Simulation summary

We ran r2SCAN meta-GGA on Mg2SrBaSi2 [P4mm, no. 99] (remark: without LO-TO splitting) and found that its top zone-centre optical mode is 296 cm-1.